Simulation summary

Formula, Space group, System, Theory, Remark, Result
"a-SiCN:H (39 at.% H, Si36N22C28H54)", -, "one NH3 molecule, most stable site in a single supercell, center 2.51 Å from the nearest unperturbed host atom, shortest guest–host distance d(H–H) = 2.26 Å", rev-vdW-DF2 on r2SCAN+rVV10 geometries, not checked against measurements; the glass is a bond-switching model, "incorporation energy E_inc (free-gas reference, negative means bound) -0.48 eV"
TiAl3, I4/mmm, "Ni on Al's site, the lowest of the inequivalent sites, rich limits set by the pure elements or spontaneous vacancies, ignoring other compounds", r2SCAN meta-GGA, not checked against measurements, heat of solution of bulk nickel at the Ti-rich limit 0.01 eV; heat of solution of bulk nickel at the Al-rich limit 0.59 eV
orthorhombic IrSi, Pnma, "V_Si–N complex, N next to 4 Ir, host Ir displaced off the lattice sites, including the vacancy's formation, N taken from NH3 with release of H2, removed Si referred to the pure element", r2SCAN+rVV10 on rescaled r2SCAN geometries, not checked against measurements, energy of solution ΔE_sol (ZPE not included) 5.20 eV; heat of solution with the ZPE correction calculated in r2SCAN 4.79 eV
amorphous SiO2, -, "one NO molecule, at one cell's lowest site, centred 3.02 Å from the nearest atom of the undisturbed glass, closest contact N to O 2.86 Å", PBE0-D3(BJ) on r2SCAN+rVV10 geometries, not checked against measurements; a learned potential made the glass; the search can miss sites where the gas takes an electron or reacts, "incorporation energy E_inc (free-gas reference, negative means bound) -0.26 eV"
single interstitial Be atom in a-Si3N4, -, "defect charge +2, E_F at mid-gap, mean over cells (lowest-energy site in each)", HSE06 on r2SCAN geometries, not checked against measurements; a learned potential made the glass; the guest binds to a flaw of the glass in some cells, solution energy relative to a free Be atom -4.26 eV
an extra Sr atom in amorphous SiO2, -, "charge +2, Fermi level at mid-gap, mean over cells' lowest sites", DD-PBE0 on r2SCAN geometries, not checked against measurements; a learned potential made the glass, solution energy relative to a free Sr atom -5.20 eV
trigonal V2N, P-31m, "hydrogen trapped by the vanadium vacancy, H coordination: 5 V + 2 N, incl. E_f of the V vacancy, μ_H from H2(g), μ_V from elemental V", r2SCAN+rVV10 on rescaled r2SCAN geometries, not checked against measurements, energy of solution ΔE_sol (ZPE not included) 2.55 eV; heat of solution with the ZPE correction calculated in r2SCAN 2.60 eV
hexagonal Os, P6_3/mmc, "O_{i}, energetically preferred site, O with 4 neighboring Os, referenced to O2 gas", PBEsol on rescaled r2SCAN geometries, the same calculation in r2SCAN missed its lab check on heats of solution, energy of solution ΔE_sol (ZPE not included) 2.53 eV; heat of solution with the ZPE correction calculated in r2SCAN 2.62 eV
organosilicate glass (SiCOH) with 25% of its bridges as Si-CH2-Si (Si32C16O48H32 model), -, "one H2O molecule, deepest energy well in a single cell, centered 2.19 Å from the closest atom of the undisturbed matrix, with a closest contact of 1.96 Å between H and O", r2SCAN on r2SCAN+rVV10 geometries, not checked against measurements; the glass is a bond-switching model, "incorporation energy E_inc (free-gas reference, negative means bound) -0.35 eV"
phosphosilicate glass with one P to eight Si (modelled as Si32P4O74), -, "one Xe atom, at one cell's lowest site, centred 3.23 Å from the nearest atom of the undisturbed glass, closest contact Xe to O 3.30 Å", rev-vdW-DF2 on r2SCAN+rVV10 geometries, not checked against measurements; the glass is a bond-switching model, "incorporation energy E_inc (free-gas reference, negative means bound) -0.25 eV"
hexagonal TaSi2, P6_222, Co_{i}, optB86b-vdW on r2SCAN geometries, not checked against measurements, E_sol(Co) vs. bulk Co 1.02 eV
an extra Cu atom in amorphous Na2Si2O5, -, "charge +1, Fermi level at mid-gap, mean over cells' lowest sites", DD-PBE0 on r2SCAN geometries, not checked against measurements; a learned potential made the glass, solution energy relative to a free Cu atom -2.83 eV
cubic Ni3Si, Pm-3m, "V_Si–N complex, N coordination: 1 Si + 4 Ni, incl. E_f of the Si vacancy, μ_N from N2(g), μ_Si from elemental Si", r2SCAN meta-GGA, not checked against measurements, energy of solution ΔE_sol (ZPE not included) 4.55 eV; solution energy E_sol including zero-point energy 4.58 eV
single interstitial Cu atom in a-Zr2Al2O7, -, "defect charge +2, E_F at mid-gap, mean over cells (lowest-energy site in each)", DD-PBE0 on r2SCAN geometries, not checked against measurements; a learned potential made the glass; the glass settled further in some cells, solution energy relative to a free Cu atom -2.35 eV
porous organosilicate glass (SiCOH) with two methyl groups to three Si (modelled as Si27C18O45H54), -, "one Cl2 molecule, at one cell's lowest site, centred 2.94 Å from the nearest atom of the undisturbed glass, closest contact Cl to O 2.80 Å", r2SCAN+rVV10, "not checked against measurements; the glass is a bond-switching model; for the intact gas, which may also react with the glass", "incorporation energy E_inc (free-gas reference, negative means bound) -0.43 eV; zero-point energy (ZPE) contribution to the energy of solution 0.02 eV"
hexagonal Ta2AlC, P6_3/mmc, Cu_{i}, r2SCAN meta-GGA, not checked against measurements, E_sol(Cu) vs. bulk Cu 0.70 eV
hexagonal Ti2AlN, P6_3/mmc, Co_{Ti}, PBEsol on r2SCAN geometries, not checked against measurements, "Co impurity formation energy, referenced to bulk Co and bulk Ti 2.66 eV"
cubic RuSi, Pm-3m, "B_{i}, most favorable B site, 2 Si + 4 Ru coordination, μ_B = μ(α-rhombohedral B)", r2SCAN meta-GGA, not checked against measurements, energy of solution ΔE_sol (ZPE not included) 2.78 eV
W, Pm-3n, interstitial Ru, r2SCAN meta-GGA, not checked against measurements, E_sol(Ru) vs. bulk Ru 6.90 eV
cubic CoSi2, Fm-3m, Au_{i}, PBEsol on r2SCAN geometries, "not checked against measurements; a lower, disordered structure isn't counted; it pushes an atom of Co off its site", E_sol(Au) vs. bulk Au 1.27 eV
single interstitial Sc atom in a-Al2O3, -, "defect charge +1, E_F at mid-gap, mean over cells (lowest-energy site in each)", PBEsol on r2SCAN geometries, not checked against measurements; a learned potential made the glass; the glass settled further in some cells; charge or spin leaves the guest in some cells, insertion energy relative to bulk Sc -1.56 eV; solution energy relative to a free Sc atom -6.09 eV
amorphous organosilicate dielectric (SiCOH) containing one -CH3 group per silicon atom (simulated as Si22C22O33H66), -, "one Ne atom, deepest energy well in a single cell, centered 2.37 Å from the closest atom of the undisturbed matrix, with a closest contact of 2.54 Å between Ne and H", r2SCAN on r2SCAN+rVV10 geometries, not checked against measurements; the glass is a bond-switching model, "incorporation energy E_inc (free-gas reference, negative means bound) -0.04 eV"
cubic Al3Sc, Pm-3m, "V_Sc–B complex, B adjacent to 4 Al and 1 Sc, including the cost of creating the vacancy, alpha-rhombohedral boron as B source, elemental reservoir for the removed Sc", r2SCAN+rVV10 on rescaled r2SCAN geometries, not checked against measurements; a site further from the vacancy may bind it more, energy of solution ΔE_sol (ZPE not included) 4.09 eV
cubic Cu, Fm-3m, "one chlorine atom captured by a single vacancy, Cl coordinated by 12 Cu, vacancy formation energy included, Cl referenced to gas-phase Cl2", r2SCAN meta-GGA, not checked against measurements, energy of solution ΔE_sol (ZPE not included) 1.65 eV; solution energy E_sol including zero-point energy 1.65 eV
single interstitial Cu atom in a-MgSiO3, -, "defect charge +1, E_F at mid-gap, mean over cells (lowest-energy site in each)", DD-PBE0 on r2SCAN geometries, not checked against measurements; a learned potential made the glass; the glass settled further in some cells, solution energy relative to a free Cu atom -2.97 eV
"a-C:H (36 at.% H, C96H54)", -, "one Cl2 molecule, deepest energy well in a single cell, centered 1.14 Å from the closest atom of the undisturbed matrix, with a closest contact of 2.44 Å between Cl and H", r2SCAN+rVV10, "not checked against measurements; the glass is a bond-switching model; for the intact gas, which may also react with the glass", "incorporation energy E_inc (free-gas reference, negative means bound) 1.57 eV; zero-point energy (ZPE) contribution to the energy of solution 0.05 eV"
cubic OsAl, Pm-3m, "V_Os–B complex, B next to 7 Os and 1 Al, one Al atom moved from its own site to a site of Os, including the vacancy's formation, B taken from α-rhombohedral B, removed Os referred to the pure element", PBEsol on rescaled r2SCAN geometries, not checked against measurements, energy of solution ΔE_sol (ZPE not included) 1.69 eV
cubic AuAl2, Fm-3m, "V_Al–O complex, O with 3 Al neighbors, one Au vacates its site to form the antisite Au_Al, incl. vacancy formation, μ_O from the H2O/H2 couple, μ_Al from pure Al", r2SCAN+rVV10 on rescaled r2SCAN geometries, not checked against measurements, energy of solution ΔE_sol (ZPE not included) 1.54 eV; heat of solution with the ZPE correction calculated in r2SCAN 1.32 eV
TaN, P-6m2, "F trapped at a vacancy of N, F next to 6 Ta and 8 N, including the vacancy's formation, F taken from HF with release of H2, removed N referred to the pure element", PBEsol on rescaled r2SCAN geometries, not checked against measurements, energy of solution ΔE_sol (ZPE not included) 5.81 eV; heat of solution with the ZPE correction calculated in r2SCAN 5.76 eV
an extra Bi atom in amorphous Al2O3, -, "charge 0, mean over cells' lowest sites", PBEsol on r2SCAN geometries, not checked against measurements; a learned potential made the glass, insertion energy relative to bulk Bi 3.41 eV; solution energy relative to a free Bi atom 0.51 eV
tetragonal Mo2N, I4_1/amd, Ni_{N}, RPBE on r2SCAN geometries, "not checked against measurements; the host's order may not be its lowest; the perfect host can distort, which makes this less sure; the ideal crystal is unstable in this method", E_sol(Ni) vs. bulk Ni and N2 3.16 eV
single interstitial Rh atom in a-Pd80Si20, -, "relaxed from the largest voids, site-averaged", r2SCAN meta-GGA, not checked against measurements; a learned potential made the glass, insertion energy relative to bulk Rh 0.63 eV; saddle-point energy of the lowest-barrier hop relative to bulk Rh 1.58 eV